Simulation summary

| crystal | space group | system | method | remark | result |
|---|---|---|---|---|---|
| Cs4BeP2 | R-3m, No. 166 | (11-20) slab, 9.0 Å slab | DFT-r2SCAN | - | specific surface energy 0.28 J/m² |
| Mg2Rh5B4 | Fmmm | - | AM05 | doubtful: it includes the strain energy of another functional's geometry | ΔH_f -0.41 eV per atom |